Calculated properties

| crystal | symmetry | case | theory | remark | result |
|---|---|---|---|---|---|
| SrCdO2 | P3121 | - | PBEsol | - | cell volume per atom 18 Å³ per atom |
| Mo2SSe2Te | R3m | - | r2SCAN+D3(BJ) | - | hole effective mass mh* harmonically averaged over directions 0.942 m0 |
| trigonal PbGe₂Si₅ | P3m1 | - | MS1 | - | cell volume per atom 23 Å³ per atom |
| Mn5Cu | Cmmm | - | vdW-DF | doubtful: it includes the strain energy of another functional's geometry | formation energy per atom 0.2 eV per atom |
| Mg2LaSi2 | P4/mmm | - | PET-OMAD-S (machine-learned potential) | - | formation energy per atom -0.5 eV per atom |
| orthorhombic MgCdZnO₃ | Imm2 | - | rev-vdW-DF2 | - | hole effective mass mh* harmonically averaged over directions 0.588 m0 |
| orthorhombic TiAlNb₂O₈ | C222 | - | PBEsol | doubtful: it relaxed to a cell whose proportions differ from the given one's by over 8% | DOS within ~0.4 eV of EF 0.520 states/eV per atom; G_VRH 50.25 GPa; Hill-averaged Young's modulus 138.1 GPa; maximum phonon frequency at Γ (simulation cell) 789.4 cm^-1; mixing enthalpy with respect to I4̄m2 TiNbO₄ and I4̄m2 AlNbO₄ -12.45 meV atom⁻¹; Poisson's ratio (Hill) 0.374 |
| tetragonal TiW₃ | P4/mmm | - | LDA | - | cell volume per atom 15 Å³ per atom |
| KVBr6 | C2/m | - | N12 | - | average electron effective mass 2.35 m0 |
| tetragonal HfGaAl₂ | P4/mmm | - | SG4 | - | bulk modulus K 109 GPa |
| orthorhombic WMo₂ | Cmme | same cell size and shape as NbMo₂ | LDA | - | DOS within ~0.2 eV of EF 0.602 states/eV per atom |
| tetragonal In₂AlAsSb₂ | I4̄m2 | - | PBEsol | - | lowest zone-center optical phonon frequency (negative if imaginary) 45.30 cm^-1 |